Calculated properties

- W2TiMoTe8 [P-6m2, No. 187], neutral Te interstitial (Te_i), 36-atom supercell, elemental reference states: rVV10 (remark: doubtful: the cells may differ in a second way, such as a distortion that only some of them made, so their differences needn't come from the stated change) defect formation energy 1.83 eV
- MnFe2Ni [P-6m2, No. 187], neutral vacant Mn site (Va_Mn), 36-atom supercell, elemental reference states: SevenNet-l3i5 (machine-learned potential) defect formation energy 1.37 eV
- LaGaSe2 [Pmn21, No. 31], neutral vacant La site (Va_La), 32-atom supercell, elemental reference states: hybrid DFT (HSE06) (remark: doubtful: it includes the strain energy of another functional's geometry) defect formation energy 6.40 eV
- SnGe11 [P31m, No. 157], neutral vacant Ge site (Va_Ge) (site 5 of 5), Ge-rich case, periodic cell with 36 atoms: TM (remark: doubtful: it includes the strain energy of another functional's geometry) defect formation energy 2.40 eV
- HfGe3Si2N8 [R3m, No. 160], neutral vacant N site (Va_N) (next to 3 Ge and 1 Si), 28-atom supercell, elemental reference states: BEEF-vdW (remark: doubtful: it includes the strain energy of another functional's geometry) defect formation energy 3.30 eV
- Ni7Al3 [C2/m], neutral Al vacancy (next to 2 Al and 10 Ni), 30-atom cell, Ni-rich: hybrid DFT (HSE06) (remark: doubtful: it includes the strain energy of another functional's geometry) defect formation energy 2.13 eV
- Ca2AgBiSe4 [P2/m], neutral Bi vacancy, 32-atom cell, from the pure elements: DFT (r2SCAN) defect formation energy 3.10 eV
- KCNS [Pbcm], neutral K vacancy, 32-atom cell, from the pure elements: DFT (r2SCAN) defect formation energy 4.39 eV
- Pb4S2SeTe [C2, No. 5], neutral S on the Se site (S_Se), 32-atom supercell, elemental reference states: DFT (PBEsol) defect formation energy 0.06 eV
- Ca5Si2Bi [Fmmm, No. 69], neutral Ca interstitial (Ca_i), 32-atom supercell, elemental reference states: hybrid DFT (HSE06) (remark: doubtful: it includes the strain energy of another functional's geometry) defect formation energy 2.98 eV
- Hf4Bi2AsP [P-3m1], neutral P interstitial, 32-atom cell, from the pure elements: MACE-MPA-0 (machine-learned potential) defect formation energy 1.58 eV
- Zr3Ta2WC6 [P1, No. 1], neutral C interstitial (C_i), 36-atom supercell, elemental reference states: WC (remark: doubtful: it includes the strain energy of another functional's geometry) defect formation energy 4.57 eV
- WCrB [Immm, No. 71], neutral vacant W site (Va_W), 30-atom supercell, elemental reference states: N12 (remark: doubtful: it includes the strain energy of another functional's geometry) defect formation energy 4.54 eV
- melilite Sr2CoGe2O7, neutral Co on the Sr site (Co_Sr), 48-atom supercell, elemental reference states: DFT (PBEsol) defect formation energy 7.21 eV
- Ba6Mg2In [Fmmm], neutral Ba vacancy (next to 9 Ba, 1 In and 3 Mg), 27-atom cell, from the pure elements: DFT (r2SCAN) defect formation energy 1.54 eV
- HfZrN2 [Pmmn], neutral Zr vacancy, 32-atom cell, from the pure elements: PET-OMat-S (machine-learned potential) defect formation energy 3.65 eV
- Mn2PtNi5 [Pbam, No. 55], neutral Pt on the Mn site (Pt_Mn), 32-atom supercell, elemental reference states: DFT (r2SCAN) defect formation energy 0.93 eV
- Ti2WTa2C5 [R3m, No. 160], neutral vacant C site (Va_C) (next to 3 Ta and 3 W), 40-atom supercell, elemental reference states: PET-OMat-S (machine-learned potential) defect formation energy -0.61 eV
- Ta2Rh3Ni3 [Pmmm], neutral Ta vacancy, 32-atom cell, from the pure elements: DFT (PBEsol) defect formation energy 4.14 eV
- vacancy-ordered double perovskite Rb2TeI6 [P4/mnc, No. 128], neutral vacant Rb site (Va_Rb), 36-atom supercell, elemental reference states: DFT (PBEsol) defect formation energy 3.93 eV
- ordered Mg0.5Zn0.5Se [Cm, No. 8], neutral vacant Se site (Va_Se) (next to 4 Zn), biaxial ε_∥ = +0.8% in (10-10) ({211} in cubic indices), 32 atoms/cell, μ_i from the pure elements: hybrid DFT (HSE06) (remark: doubtful: it includes the strain energy of another functional's geometry) defect formation energy 3.84 eV
- TiRuO3 [R-3], neutral Ti vacancy, 40-atom cell, from the pure elements: OFR2 (remark: doubtful: it includes the strain energy of another functional's geometry) defect formation energy 4.80 eV
- MgY2HfO6 [R3, No. 146], neutral vacant Y site (Va_Y) (site 2 of 2), 40-atom supercell, elemental reference states: r2SCAN+D3(BJ)-ATM (remark: doubtful: it includes the strain energy of another functional's geometry) defect formation energy 13.62 eV
- Ge3Si3N8 [P3], neutral Li interstitial, 28-atom cell, from the pure elements: DFT (PBEsol) defect formation energy 0.80 eV
- ordered PbSe0.75Te0.25 [I4/mmm, No. 139], neutral Se on the Te site (Se_Te), 32-atom supercell, elemental reference states: PET-MAD-S 1.6 (machine-learned potential) defect formation energy -0.50 eV
- HfSn3S7Se [R3m, No. 160], neutral vacant S site (Va_S) (site 1 of 3), 24-atom supercell, elemental reference states: DFT (r2SCAN) defect formation energy 1.73 eV
- MnFeB2 [Amm2, No. 38], neutral Mn on the Fe site (Mn_Fe), 24-atom supercell, elemental reference states: r2SCAN+rVV10 defect formation energy -0.41 eV
- 1T-PdSe2 [P-3m1], neutral Pd vacancy, 27-atom cell, Se-rich: SOGGA (remark: doubtful: it includes the strain energy of another functional's geometry) defect formation energy 1.53 eV
- Ga3Al3As4Sb2 [Pmm2, No. 25], neutral Al interstitial (Al_i), 24-atom supercell, elemental reference states: DFT (LDA) (remark: doubtful: it includes the strain energy of another functional's geometry) defect formation energy 2.12 eV
- Sr2PtNSb [P4/mmm], neutral Sb vacancy, 30-atom cell, from the pure elements: PET-OMAD-S (machine-learned potential) defect formation energy 1.23 eV
- BaLaAuTe3 [P21/m, No. 11], neutral vacant Ba site (Va_Ba), 24-atom supercell, elemental reference states: hybrid DFT (HSE06) (remark: doubtful: it includes the strain energy of another functional's geometry) defect formation energy 5.56 eV
- ordered PbS0.875Se0.125 [Cmmm, No. 65], neutral Pb on the S site (Pb_S) (site 1 of 3), 32-atom supercell, elemental reference states: DFT (PBEsol) defect formation energy 3.05 eV